At the Boltzmann equation in r2SCAN level, ZnSb2 (space group C2/c) shows a coherence fraction κC/(κP + κC) at 300 K from r2SCAN BTE calculations of 2.85 % and an average frequency-normalised phonon linewidth at 300 K (Boltzmann transport, r2SCAN) of 0.92 %.